Calculated properties

At the DFT-PBEsol level, the point defect C_N in ordered Sc1.5Al0.5N (P63/mmc) (1 of 16 replaced) shows a ΔE_sub of 2.99 eV.
According to r2SCAN+D3(BJ), the point defect N_S (site 1 of 3) in NbW3S3Se5 (P3m1) (1 of 9 replaced) has a ΔE_sub of 1.93 eV.